Calculated properties

crystal	symmetry	system	functional	remark	result
Si3Ge (P-4m2) with Mn on 6.25% of the Ge sites (7.5×10²⁰ cm⁻³)	-	ordered alloy, periodic array of neutral dopants, at the undoped r2SCAN lattice, no spin-orbit coupling	TASK on r²SCAN geometries	not checked against measurements	calculated host bandgap before doping 0.756 eV
unsupported 6-cation-layer (001) slab cleaved from ferroelectric o-HfO2 (Pca21)	-	c polar, 52 Å² 1×2 cell, 2 × (OH⁻ on the P+ surface, H⁺ on the P− surface), 2 Sm replacing Hf in the outermost cation layer at P−, 1 oxygen vacancy per cell	r²SCAN+rVV10	not checked against measurements	Sm solution energy with bixbyite Sm2O3 as source and monoclinic HfO2 as sink -0.612 eV per Sm
2H-WS2 (P63/mmc) with Sb on 1% of the S sites (3.7×10²⁰ cm⁻³)	-	bulk layered crystal, periodic array of neutral dopants, at the undoped r2SCAN+rVV10 lattice, no spin-orbit coupling	r²SCAN on r²SCAN+rVV10 geometries	the same calculation in HSE06 missed its lab check	hole conductivity effective mass 0.767 m₀; unscreened plasma frequency 0.813 eV
reaction Rh(EtCp)(chd)* → Rh(EtCp)* + chd* on Rh(211) precovered with 7.9 O per nm²	-	1.78 nm² cell, chd: 1,3-cyclohexadiene	RPBE//rev-vdW-DF2	the layer rearranges into a higher form than its reference, and a lower one may exist; it binds differently on the clean surface	TS energy shift, covered minus clean surface, gas-referenced 2.13 eV
fluorinated (10-10)-oriented wurtzite ZnO, fluorine areal density 11.9×10¹⁴ cm⁻²	-	ligand transfer F* + CH3OH → OCH3* + HF, which hands OCH3 to a top Zn atom (originally bonded to 4 F and 1 O), 1.34 nm² supercell	r²SCAN+rVV10	the surface is metastable, as it has a lower form	r(O-Zn) at the TS, bond formed 1.94 Å; r(H-F) at the TS, bond formed 0.93 Å; H-O separation at the saddle point (bond broken in the reaction) 2.17 Å; F–Zn distance at the saddle point, shorter of two bonds broken by the reaction 3.63 Å; F–Zn distance at the saddle point, longer of two bonds broken by the reaction 4.20 Å; lower bound on the magnitude of the transition-state imaginary frequency 325 cm⁻¹
reaction SiH3Cl* → SiH2Cl* + H* on Si-terminated C54-TiSi2(111) precovered with 3.9 (Cp) per nm²	-	supercell area of 1.82 nm²	r²SCAN+rVV10//rev-vdW-DF2	the same calculation in rev-vdW-DF2 missed its lab check on clean surfaces' barriers; the layer has a lower arrangement that the search missed; the barrier may be too high, as the path starts above the reactants' lowest state; the path may rise further; only an estimate, as no saddle converged	ETS − EIS, with the adsorbed reactant as initial state 1.12 eV; apparent activation energy relative to the gas-phase reactant 0.70 eV
amorphous SiO2 after drying, with 1.4 free OH/nm² and exposed, strained Si centers	-	Cl atom (bonded to Hf, and to Si of the surface; Cl-Hf 2.65 Å, Cl-surface Si 2.21 Å) of intact adsorbed HfCp2Cl2, coverage = 0.69/nm2	PBEsol ΔSCF on r²SCAN+rVV10 geometries	not checked against measurements; one small patch, and a learned potential made the glass; the surface is metastable, as it has a lower form	core-level Cl 2p3/2 binding-energy shift (relative to Cl bonded to Hf in gaseous HfCp2Cl2) 1.70 eV
one Bi adatom at the triangular-microfaceted B step of the Pd(111) surface	-	-	transition-state theory on PBEsol	the same calculation in r2SCAN+rVV10 missed its lab check on barriers; the program warned about an electronic state	jump rate per path parallel to the step at its foot, 25 °C 310 s⁻¹; jump rate per path parallel to the step at its foot, 100 °C 27000 s⁻¹; jump rate per path parallel to the step at its foot, 250 °C 4.4e+06 s⁻¹; jump rate per path parallel to the step at its foot, 400 °C 7.3e+07 s⁻¹
bare Nb(110) following hydrogen adsorption, 1.1 × 10¹⁴ cm⁻² H added	-	0.92 nm² supercell	RPBE//r²SCAN+rVV10	r2SCAN+rVV10 missed its lab check on level shifts	electron work function 4.36 eV; change in work function from the unmodified surface -0.02 eV
orthorhombic TiSi	Pnma	B_{i}-v_{Ti} pair	r²SCAN + defect scattering theory	not checked against measurements; only the initial slope, as a whole at.% may add far less; only metastable, as the same atoms are lower as a pair	average residual resistivity per at.% over crystal directions, dilute limit 58.2 μΩ cm per at.%; Δρ0,a/c in the dilute limit 62.7 μΩ cm per at.%; specific residual resistivity along the b axis (dilute limit) 56.3 μΩ cm per at.%; Δρ0,c per at.% in the dilute limit 55.7 μΩ cm per at.%
amorphous ternary oxide containing indium and gallium in a mole ratio of 2 to 1	-	O atom (bonded to 3 Ga; 2.81 Å from the defect) at an O vacancy holding two H (charge +2; as one H on metal and a hydroxyl; the missing O was bonded to 2 In and 2 Ga; nearest metals Ga at 1.8 Å, Ga at 1.9 Å, In at 2.7 Å, In at 3.2 Å and Ga at 3.5 Å)	r2SCAN	not checked against measurements; a learned potential made the glass; includes a lasting rearrangement of the glass; without the cell's charged background, about 0.2 eV higher per unit of positive charge; with the core hole its sign may differ	initial-state chemical shift of the O 1s binding energy from its mean in the defect-free film 0.89 eV; initial-state O 1s core-level shift (CLS) from the same atom's binding energy in the pristine structure -0.01 eV
clean Si0.5Ge0.5(001)-2×1	-	band of the Si-C stretch of CH3 bonded to Si (mixed with the wag of SiH2 bonded to C and Si; one mode per cell) at the reacting site after the step SiH3CH3(g) → SiH2CH3* + H* (at the two atoms of one dimer (bare Si and bare Si)), 2.5 nm² cell	PBEsol	not checked against measurements; the product may have lower forms	absolute IR intensity A per cell (E-field perpendicular to the surface) 9.9 km/mol